Computed values

## interstitial oxygen in amorphous InGaZnO$_4$, at a site where it rests at charge 0 as a peroxide ion, with O bonded to Ga at 1.95 Å, Ga at 2.16 Å, and O bonded to Zn at 1.99 Å, Ga at 2.03 Å
HISS results
remark: a learned potential made the glass; not checked against measurements, and a related check on crystals missed; a single hole may be bound too weakly; one site in one model; includes a lasting rearrangement of the glass
transition level below conduction band (0/-1): 0.10 eV
transition level below conduction band (-1/-2): 1.56 eV
transition level above valence band (0/-1): 3.46 eV
transition level above valence band (-1/-2): 1.99 eV